First-principles data

When Fe2OSe (space group Cmmm) is calculated with DFT-r2SCAN (remark: doubtful: it includes the strain energy of another functional's geometry), the heat of formation is -0.71 eV atom⁻¹.

When SnSi7C4Ge4 (space group P3m1) is calculated with DFT-PBE (remark: doubtful: it includes the strain energy of another functional's geometry), the heat of formation is 0.29 eV atom⁻¹.